Simulation summary

crystal  symmetry  system  functional  result
NbRu2  I4/mmm  -  r2SCAN  density of states within about 0.2 eV of the Fermi energy 0.743 states/eV per atom; avg. Fermi velocity v_F 4.638 10⁵ m/s; ħω_p (directional average) 5.944 eV; Drude ħω_p (ab-plane component) 6.780 eV; unscreened plasma frequency along c 3.747 eV; orientation-averaged ρλ product 8.659 10⁻¹⁶ Ω m²
zinc-blende SiGe  F-43m  -2.4% biaxial strain in the (001) plane  LDA  calculated minimum direct band gap 1.772 eV